DFT results

[r²SCAN] Mn3Ir8PtB4 (R3m): G-modulus = 132 GPa, Young's modulus = 338 GPa
[r2SCAN+rVV10] CdIn2SiAs4 (I-42m): G-modulus = 31 GPa, Young's modulus = 80 GPa
[r²SCAN] MnCo7Al6 (R-3): G-modulus = 112 GPa, Young's modulus = 280 GPa
[r2SCAN+D4] S53 W26 (Cm, #8): G-modulus = 32 GPa, Young's modulus = 79 GPa
[r²SCAN] O6 Os2 Ra1 (P-31m, #162): G-modulus = 35 GPa, Young's modulus = 93 GPa
[r2SCAN+U] Ca2 O8 V3 (C2/m, #12): G-modulus = 58 GPa, Young's modulus = 151 GPa
[r²SCAN] In1 O4 Pa1 (Pbcn, #60): G-modulus = 60 GPa, Young's modulus = 161 GPa
[r2SCAN+rVV10] Bi2 Se3 (Pnnm, #58): G-modulus = 15 GPa, Young's modulus = 38 GPa; vs measured: Bi2 Se3 (R-3m): Young's modulus 110.2 GPa (Se-deficient, Bi-rich, c-axis-oriented film on InP(111), nanoindentation)
[r2SCAN+rVV10] Cs3In5Ga4 (I-4m2): G-modulus = 25 GPa, Young's modulus = 59 GPa
[r2SCAN+rVV10] Cr1 Mn1 Sc1 Te4 (Imma, #74): G-modulus = 18 GPa, Young's modulus = 49 GPa
[revTPSS] Cu1 Ga1 Ni1 Sc1 (F-43m, #216): G-modulus = 44 GPa, Young's modulus = 120 GPa
[r²SCAN] Ba2 O3 Tc1 (Immm, #71): G-modulus = 45 GPa, Young's modulus = 117 GPa
[r²SCAN] Hg5 Ni1 Pd6 (P4/mmm, #123): G-modulus = 38 GPa, Young's modulus = 103 GPa
[r²SCAN] ximengite (BiPO4): G-modulus = 42 GPa, Young's modulus = 104 GPa
[r²SCAN] Mn1 Ni3 (P6_3/mmc, #194): G-modulus = 80 GPa, Young's modulus = 208 GPa
[r2SCAN+U] GaV2O5 (P-1): G-modulus = 91 GPa, Young's modulus = 239 GPa